Calculated properties

We ran r2SCAN+U on Ba2MnScO5 [Pmc21] and found that its E_hull (compound itself excluded from the hull) is 18 meV/atom.
We ran r2SCAN on Be3(BO3)F3 [Cmc21] and found that its E_hull (compound itself excluded from the hull) is 20 meV/atom.